{"compound": "rhombohedral perovskite LaGaO3", "method": "DFT-r2SCAN", "nearest neighbours (Ga–O) [Å]": 1.98, "nearest neighbours (La–O) [Å]": 2.43}
{"compound": "AuGaI3Br", "space_group": "P1", "method": "r2SCAN+rVV10", "energy above hull [meV/atom]": 36, "cohesive energy [eV/atom]": 2.53, "density [g/cm³]": 5.41, "formation energy with spin-orbit coupling [eV/atom]": -0.396}
{"compound": "Mg3Al2Si3O12 garnet", "system": "vacancy on the Al sublattice", "method": "r2SCAN with HSE06 band edges", "unpaired electrons (charge -2)": 1, "unpaired electrons (charge -3)": 0.00}
{"compound": "BaZn13", "space_group": "Fm-3c", "system": "(110) surface, ending in half a plane of BaZn over Zn", "method": "DFT-r2SCAN", "work function [eV]": 3.47}
{"compound": "Pb2(SO4)F2", "space_group": "C2/c", "system": "Tl on Pb's site", "method": "r2SCAN with HSE06 band edges", "emission width at 300 K (electron capture at charge 0) [eV]": 0.73}
{"compound": "BaFe4InO7", "space_group": "P2_1", "system": "(001) slab, outermost layer Fe, subsurface O", "method": "r2SCAN+U", "moment within spheres of topmost atoms (Fe) [μB]": 3.17}
{"compound": "RhSi3P3", "space_group": "P2_1", "system": "(100) slab, outermost layer Si, subsurface P, P, Si and Si", "method": "DFT-r2SCAN", "work function [eV]": 5.01}
{"compound": "La3CoWO6S3", "space_group": "P63/m", "system": "W vacancy", "method": "r2SCAN with HSE06 band edges", "transition level above valence band (-5/-6) [eV]": 1.17, "transition level below conduction band (-5/-6) [eV]": 0.80}
{"compound": "AgHg2AlS4", "space_group": "I-42m", "system": "Hg on Al's site, in the growth that favours it most", "method": "r2SCAN with HSE06 band edges", "formation energy with Fermi level at valence band top (charge +1) [eV]": 0.61, "formation energy with Fermi level at valence band top (charge 0) [eV]": 0.97, "formation energy with Fermi level at valence band top (charge -1) [eV]": 1.66}
{"compound": "GaRhO3", "space_group": "R-3", "system": "(01-12) slab, outermost layer 2 O, subsurface Ga, from the bulk band edges", "method": "DFT-HSE06", "electron affinity [eV]": 3.02}
{"compound": "GaAl3Sb4", "space_group": "P-43m", "system": "Sb on Ga's site", "method": "r2SCAN+rVV10 with HSE06 band edges", "remark": "further charges may be stable", "zero phonon line (electron capture at charge +2) [eV]": 0.74, "relaxation energy (electron capture at charge +2) [eV]": 0.09, "emission peak if radiative (electron capture at charge +2) [eV]": 0.65, "emission width at 300 K (electron capture at charge +2) [eV]": 0.16}
{"compound": "anatase TiO2", "space_group": "I4_1/amd", "system": "vacancy–Nb defect pair (V_O–Nb_Ti)", "method": "DFT-HSE06", "net spin moment (charge +3) [μB]": 0}
{"compound": "KDy(CO3)2", "space_group": "C2/c", "system": "(001) slab, outermost layer O, subsurface O and O, from the bulk band edges", "method": "DFT-HSE06", "remark": "4f levels left out", "ionization potential [eV]": 7.85}
{"compound": "ordered CoGa0.5Al0.5", "space_group": "P4/mmm", "system": "(111) slab, outermost layer Co2GaAl, subsurface Co2GaAl", "method": "DFT-r2SCAN", "moment within spheres of topmost atoms (Co) [μB]": 1.31}
{"compound": "HgCd2S3", "space_group": "Cc", "system": "vacancy on the Hg sublattice", "method": "DFT-HSE06", "remark": "further charges may be stable", "transition level above valence band (+2/0) [eV]": 0.69, "transition level below conduction band (+2/0) [eV]": 0.83, "transition level above valence band (0/-2) [eV]": 0.83, "transition level below conduction band (0/-2) [eV]": 0.69}
{"compound": "Ir0.5Bi1.5Te3", "space_group": "R-3m", "system": "random solid solution", "method": "r2SCAN+rVV10", "formation energy [eV per atom]": -0.19}
{"compound": "ZnAl10O16", "space_group": "R3m", "system": "Zn-site Ni", "method": "r2SCAN with HSE06 band edges", "remark": "further charges may be stable", "transition level above valence band (+1/0) [eV]": 1.86, "transition level below conduction band (+1/0) [eV]": 4.55, "transition level above valence band (0/-1) [eV]": 5.16, "transition level below conduction band (0/-1) [eV]": 1.25}
{"compound": "Ba2Ge2Te5", "space_group": "Pna2_1", "method": "r2SCAN+rVV10 with HSE06 band edges", "n type limit below conduction band [eV]": -0.13}
{"compound": "Sr2BN2F", "space_group": "Pnma", "system": "neutral vacancy on the N sublattice, 4c site (0.32, 0.25, 0.73), under N-rich conditions", "method": "DFT-r2SCAN", "unrelaxed formation energy [eV]": 4.27, "change of net moment [μB]": 1}
{"compound": "MgAs4", "space_group": "P4_12_12", "system": "vacancy on the As sublattice, Wyck. 8b, frac. coords. 0.02 0.9 0.13", "method": "r2SCAN with HSE06 band edges", "remark": "further charges may be stable", "emission width at 300 K (hole capture at charge -1) [eV]": 0.22}
{"compound": "Co2(OH)3Cl", "space_group": "C2/m", "system": "(100) slab, outermost layer Cl, subsurface OH, from the bulk band edges", "method": "DFT-HSE06", "electron affinity [eV]": 2.31}
{"compound": "C", "system": "Al hopping between interstitial positions, diamond-cubic, triply positive", "method": "RPA+ on r2SCAN's orbitals", "migration barrier (in all three dimensions) [eV]": 1.97}
{"compound": "Ca2MgO3", "space_group": "P-3m1", "system": "Mg self-interstitial, at the chemical potential limit most favorable to the defect", "method": "r2SCAN with HSE06 band edges", "remark": "further charges may be stable", "formation energy with Fermi level at valence band top (charge +2) [eV]": -3.73}
{"compound": "delta-BiB3O6", "system": "B-site Ge, Wyck. 4a, frac. coords. 0.0 0.82 0.08", "method": "DFT-HSE06", "transition level above valence band (+1/-1) [eV]": 4.08, "transition level below conduction band (+1/-1) [eV]": 1.29}